We ran SCAN on trigonal Li2RhAlO4 (lithium rhodium aluminum oxide) (P-3m1) (remark: doubtful) and found that its hole mass (harmonic mean over directions) is 7.855 m_e.

We ran DFT-PBE on Sc2Y2AlN5 (I4mm) and found that its formation energy is -1.53 eV per atom.

When tetragonal TeMoO6 (P4mm) is calculated with DFT-HSE06, the calculated smallest direct gap is 2.482 eV.

When hexagonal ordered AlSe0.5S0.5 (P-6m2) is calculated with r2SCAN+rVV10, the volume is 23.4 Å³ per atom.